First-principles data

formula, space group, functional, alloy formation enthalpy from the I-42d parent compounds In2GeO and In2SiO [meV atom⁻¹]
GeIn4O2Si, "C2, monoclinic", PBEsol, 0.790